First-principles data

At the r2SCAN meta-GGA level, rhombohedral Mg3O6Se [R-3] shows a bulk modulus K of 147 GPa. At the r2SCAN meta-GGA level, monoclinic InMnPd4 [C2/m] shows a mean Bader basin volume V_Bader of Mn of 11.3 Å³, a mean Bader basin volume V_Bader of Pd of 16.9 Å³ and a mean Bader basin volume V_Bader of In of 15.0 Å³. At the r2SCAN meta-GGA level, orthorhombic Au3Sc2Zn5 [Cmc2_1] shows a D(E_F) of 0.38 per eV per atom. According to r2SCAN shifted to the HSE06 gap, orthorhombic BiO10TaW2 [Amm2] has a calculated optical absorption onset relative to E_g of 0.96 eV, an optical absorption edge at 10 μm⁻¹ (direct transitions only) of 3.09 eV, a direct absorption coefficient at 589 nm of 0.00 per μm and a limiting efficiency of a 0.5-micrometre-thick solar cell based on the direct absorption spectrum of 5.1 %. At the r2SCAN+rVV10 level, trigonal BiCaCl6K [P-31c] shows a formation energy of -2.0 eV/atom. At the r2SCAN+rVV10 level, CaTe2 [I4/mcm] shows a zz component of the Ca electric-field-gradient tensor in its principal axis system of 0.25 ×10²¹ V/m², a quadrupole asymmetry parameter for calcium of 0.00, an absolute value of the nuclear quadrupole coupling constant of calcium of 0.251 MHz, a Ca NQR frequency ν_NQR (highest line) of 0.054 MHz, a zz component of the Te electric-field-gradient tensor in its principal axis system of 73.3 ×10²¹ V/m² and a quadrupole asymmetry parameter for tellurium of 0.17. At the r2SCAN+rVV10 level, La6SbAs2Se3 [C2/m] shows an absolute value of the nuclear quadrupole coupling constant of arsenic of 8.55 MHz and an As NQR frequency ν_NQR (highest line) of 4.28 MHz. At the HSE06 hybrid DFT level, Ba2CrO3F [P4/nmm] shows a calculated direct gap E_g^dir of 3.97 eV. At the r2SCAN meta-GGA level, PdAs4 [P21/c] shows a mean Bader basin volume V_Bader of Pd of 18.3 Å³ and a mean Bader basin volume V_Bader of As of 20.9 Å³. At the r2SCAN meta-GGA level, monoclinic Ga9Mn2 [P2_1/c] shows a net spin moment of 0.0 Bohr magnetons per atom. According to r2SCAN meta-GGA, tetragonal Al2TaV [I4/mmm] has an average Bader charge of Ta of -0.72 e, an average Bader charge of V of 0.42 e and an average Bader charge of Al of 0.15 e. According to r2SCAN meta-GGA, orthorhombic Au4Sc3Sn4 [Immm] has an ε″ (interband, 0.5 eV) of 43, an ε″ (interband, 0.75 eV) of 33, an ε″ (interband, 1 eV) of 30, an ε″ (interband, 1.25 eV) of 28, an ε″ (interband, 1.5 eV) of 28 and an ε″ (interband, 2 eV) of 25. At the r2SCAN meta-GGA level, monoclinic Ag6Au2Ga [C2/m] shows a L* value of 89, an a* coordinate in CIELAB color space of 1, a yellowness (b*) of 5 and a CIELAB chroma C* of 5. At the r2SCAN meta-GGA level, cubic CuMnZn2 [Fm-3m] shows an unscreened free-carrier plasma energy ħω_p of 7.42 eV, a lowest plasmon energy of 13.68 eV, a −ε_1/ε_2 at 633 nm of 1.3, a solar absorptance α_s (opaque) of 34 %, a luminous transmittance T_lum for a 10 nm thin film of 54 % and an avg. Im ε_inter for λ from 800 to 2500 nm of 10. At the r2SCAN+rVV10 level, monoclinic C6H8Cl2N2Pt [P2/c] shows an n-type DOS effective mass of 2.4 m_e, an effective DOS N_c (T = 300 K) of 9.4e+19 cm⁻³, a gap to the next-higher conduction band of 0.34 eV, an effective mass of holes of 0.69 m_e, a m*_DOS,h of 3.4 m_e and a N_V (300 K) of 1.6e+20 cm⁻³. At the r2SCAN meta-GGA level, NbMoB3 [Cmcm] shows an elastic modulus c44 of 232 GPa, an elastic modulus c55 of 252 GPa and an elastic modulus c66 of 233 GPa.